Calculated properties

formula	symmetry	functional	polarization contrast in reflectance at 1064 nm [points]
N2 Na2 Nb1	R-3m, #166	r2SCAN+rVV10	44
SrZr2N3	P-3m1	r2SCAN+rVV10	0
S7 Tm5	C2/m, #12	r2SCAN+rVV10	52
Cu1 H1 P1 Sr1	P4/nmm, #129	r2SCAN+rVV10	79
Ag1 Cu1 Ga1 Se4 Zn1	I-4, #82	r2SCAN+rVV10	41
Ca2 Li2 N1	R-3m, #166	r2SCAN+rVV10	36
Cu4 S1 Se3	P3m1, #156	r2SCAN+rVV10	3